Simulation summary

r2SCAN on HSE06 geometries run on 3C-carborundum, point defect Zn(Si), 3C polytype, charge +1, spin 3/2, about Td symmetry, nucleus: Si with 4 C at 1.88 to 1.89 Å, 4.64 Å from the atom with the most spin, mean of 12 alike (remark: the isotropic part lacks core polarization) finished: ²⁹Si Fermi contact term = 0.42 MHz, b(²⁹Si) (A∥ = a + 2b) = -0.39 MHz